- pristine Ta(110), surface Ta atom (bonded to 10 Ta, and to N of the adsorbate; 0.3 Å above the adsorbate-free surface's top heavy atom) beside intact adsorbed SiMe3(NMe2), areal coverage of 0.81 per square nanometer: r2SCAN+rVV10 length of the shortest tantalum–tantalum bond 2.84 Å, longest Ta–Ta bond length 3.46 Å, r(Ta_surf–N_ads) 2.39 Å